Simulation summary

At the r2SCAN+U+rVV10 level, antipovite (Cu5O2(PO4)2) shows a magnetic moment of 0.00 μ_B/atom.
At the DFT (r2SCAN) level, AlSi6P in R3m, No. 160 shows an average volume per atom of 20.4 Å3/atom.
At the AFQMC on cohesion (with the RPA's size correction) level, Sr2Ca(PO4)2 in R-3m shows a cohesive energy from auxiliary-field quantum Monte Carlo of 5.79 eV atom⁻¹ and a proportion of the cohesion energy arising from correlation effects of 33.7 %.
At the DFT (r2SCAN) level, Fe3B2 in P4/mbm, No. 127 shows an average volume per atom of 8.8 Å3/atom.
At the r2SCAN+rVV10 level, HgZn2SeS2 in Cmc21, No. 36 shows a computed band gap E_g of 1.27 eV.
According to hybrid DFT (HSE06), CuGaSnSe4 in I-4, No. 82 has a computed smallest direct band-gap energy E_g,dir of 1.42 eV.
According to r2SCAN+rVV10, In3AlAs4 in P-43m has a B_0 of 25 GPa.
At the DFT (r2SCAN) level, Ba2InOsO6 in Fm-3m, No. 225 shows a computed band gap E_g of 1.17 eV.
At the G0W0@r2SCAN level, In2AsP in P-4m2 shows a lowest direct QP gap from one-shot GW starting from r2SCAN of 0.83 eV and a difference between the direct and fundamental band gaps (G0W0 from r2SCAN) of 0.00 eV.
At the G0W0@r2SCAN, with spin-orbit coupling where it matters, at 300 K level, InSiTe3 in R-3, No. 148 (start: r²SCAN, carriers: electrons) shows a m*_DOS (electrons, G0W0) of 1.37 m_e.
At the DFT (r2SCAN) level, the (1 1 0) surface plane of K2Ti2O5 (potassium dititanate) in C2/m, No. 12 shows an E_surf of 0.58 J/m2.
According to DFT (r2SCAN), ordered MgSe0.5S0.5 in P-4m2, No. 115 has a mass per unit volume of 2.71 g/cm^3, an energy relative to the most stable decomposition products of 26 meV per atom and an atomization energy per atom of 3.77 eV atom⁻¹.
At the r2SCAN+U level, MnP4O11 in P-1, No. 2 shows an E_f of -2.35 eV atom⁻¹.
At the DFT (r2SCAN) level, BiAl(BO3)2 in R-3, No. 148 shows an average volume per atom of 10.2 Å3/atom.
According to DFT (r2SCAN), Sc2MoO4(TeO3)2 in P21/c, No. 14 has a mass per unit volume of 4.97 g/cm^3, an energy relative to the most stable decomposition products of 13 meV per atom and an atomization energy per atom of 5.40 eV atom⁻¹.
At the DFT (r2SCAN) level, ErNbSi in I4/mmm, No. 139 shows a B_0 of 112 GPa.